Na/Nb co-doped CaTiO₃ perovskite (2 Na replacing Ca and 2 Nb replacing Ti per 8 f.u.), one SQS supercell relaxed to zero stress, P1 symmetry, pseudocubic a ≤ b ≤ c by PBEsol on r2SCAN+rVV10 geometries (remark: not checked against measurements) → mean Z*_aa(Na) 1.13 e, average Born effective charge of Na along the b axis 1.13 e, average Born effective charge of Na along the c axis 1.08 e, mean Z*_aa(Ca) 2.39 e, average Born effective charge of Ca along the b axis 2.41 e, average Born effective charge of Ca along the c axis 2.49 e